Calculations on FrMgGaF6 (No. 74) with DFT-r2SCAN yield a V_zz(Ga) of 5.03 ×10²¹ V/m², a quadrupole asymmetry parameter for gallium of 0.03, an absolute value of the nuclear quadrupole coupling constant of gallium of 20.8 MHz and a highest Ga NQR frequency of 10.4 MHz. With r2SCAN+rVV10, we obtain for C7H5CuN5O3 (No. 2) a V_zz(Cu) of -14.5 ×10²¹ V/m², a quadrupole asymmetry parameter for copper of 0.18, an absolute value of the nuclear quadrupole coupling constant of copper of 76.9 MHz and a highest Cu NQR frequency of 38.6 MHz. Calculations on LiNbO3-type ZnSnO3 (No. 161) with DFT-r2SCAN yield a V_zz(O) of 6.51 ×10²¹ V/m², a quadrupole asymmetry parameter for oxygen of 0.93, an absolute value of the nuclear quadrupole coupling constant of oxygen of 4.03 MHz and a highest O NQR frequency of 1.08 MHz. Calculations on Sc4SiTe3 (No. 139) with DFT-r2SCAN yield a V_zz(Si) of -2.86 ×10²¹ V/m² and a quadrupole asymmetry parameter for silicon of 0.00.